{"formula": "Y2CoF8", "sg": "C2/m", "case": "(001) surface, ending in half a plane of Co over F", "xc": "r2SCAN+U", "outer atoms move out from slab middle (Co) [Å]": -1.11}
{"formula": "olivine-type calcium thiosilicate", "case": "substitutional Pm on the Ca site, crystallographic site 4c, frac. coords. [0.23, 0.25, 0.48]", "xc": "HSE06", "remark": "further charges may be stable; 4f levels left out", "transition level above valence band (+1/0) [eV]": 3.59, "transition level below conduction band (+1/0) [eV]": 0.66}
{"formula": "Ca4BiPO(100) slab", "sg": "I4mm, #107", "case": "outermost layer Ca4BiPO, subsurface Ca4BiPO, from the bulk band edges", "xc": "HSE06", "ionization potential [eV]": 3.84}
{"formula": "GaP (gallium phosphide)", "case": "Ga_P + P_Ga antisite pair, charge: 0", "xc": "r2SCAN", "energy to exchange two nearby atoms [eV]": 3.09}
{"formula": "Tutton salt Tl2Zn(SO4)2·6H2O(010) slab", "case": "outermost layer O, subsurface H, from the bulk band edges", "xc": "HSE06", "electron affinity [eV]": 1.35}
{"formula": "Co3Al3Si4", "sg": "Im-3m, #229", "case": "neutral missing Al atom, μ_Al at the Al-rich limit", "xc": "r2SCAN", "defect formation energy [eV]": 2.31}
{"formula": "rock-salt MgS", "sg": "Fm-3m", "case": "P on S's site", "xc": "DD-RSH-CAM", "remark": "further charges may be stable", "transition level above valence band (+3/+1) [eV]": 1.18, "transition level below conduction band (+3/+1) [eV]": 3.27, "transition level above valence band (+1/0) [eV]": 1.30, "transition level below conduction band (+1/0) [eV]": 3.15, "transition level above valence band (0/-1) [eV]": 1.66, "transition level below conduction band (0/-1) [eV]": 2.79}
{"formula": "CuMgInTe3", "sg": "Cm, #8", "case": "substitutional Zn on the In site, in the growth limit that most favours this defect", "xc": "r2SCAN+rVV10 with HSE06 band edges", "formation energy with Fermi level at valence band top (charge +1) [eV]": 1.44, "formation energy with Fermi level at valence band top (charge 0) [eV]": 0.48, "formation energy with Fermi level at valence band top (charge -1) [eV]": 0.71}